Simulation summary

a 6-atom cluster of ruthenium on an α-cristobalite SiO$_2$(101) slab terminated with 4.9 single silanols nm⁻² was studied in r2SCAN+rVV10 (remark: this method missed its lab check; reactions weren't searched for, so a lower one may exist), where its energy difference E(surface bonds broken) − E(lowest intact form) equals -1.06 eV.